DFT results

ScTi2N3 (No. 71), dilute solid solution of zirconium by DFT (r2SCAN) -> dissolution energy of zirconium -2.64 eV, E_sol(Zr) at the solubility limit 0.59 eV, V(cell with one Zr solute) − V(pristine cell) 6.0 Å3
Mo4N3 (No. 44), dilute solid solution of zirconium by DFT (r2SCAN) -> dissolution energy of zirconium -1.72 eV, E_sol(Zr) at the solubility limit 1.23 eV, V(cell with one Zr solute) − V(pristine cell) 4.7 Å3
monoclinic Nb6C5, dilute solid solution of zirconium by DFT (r2SCAN) -> dissolution energy of zirconium -1.99 eV, E_sol(Zr) at the solubility limit -0.07 eV, V(cell with one Zr solute) − V(pristine cell) 3.0 Å3